First-principles data

When the F_C-Si_C complex in 4H-carborundum (space group P63mc) (4H phase, q = +3, C lattice site with 4 C–Si distances of 1.89 Å) is calculated with r2SCAN (remark: such values missed their lab check), the initial-state C 1s core-level shift (CLS, binding-energy scale) from pristine bulk for one atom in the shell 4.0 Å from the defect center, higher in value of the shell's 2 site classes is 1.47 eV and the C 1s EB(defective) − EB(pristine) in the initial-state picture for an atom 4.5 Å from the defect centre is 1.22 eV.